DFT results

LDA predicts that trigonal CuGaSb₂Te₅ (space group P3m1) has a DOS near E_F (about ±0.4 eV) of 0.359 states/eV per atom.

vdW-DF predicts that NbWSe2Te2 (space group P-6m2) (remark: doubtful) has a DOS near E_F (about ±0.4 eV) of 0.488 states/eV per atom.

r²SCAN predicts that a neutral Nb-on-W antisite in TaNbW2 (space group P2/m) (32-atom cell) has a DOS near E_F (about ±0.4 eV) of 0.704 states/eV per atom.

rSCAN gives a neutral Nb-on-W antisite (site 1 of 2) in TaNbW2Se8 (space group Pmm2) (24-atom cell) (remark: doubtful) a DOS near E_F (about ±0.4 eV) of 0.486 states/eV per atom.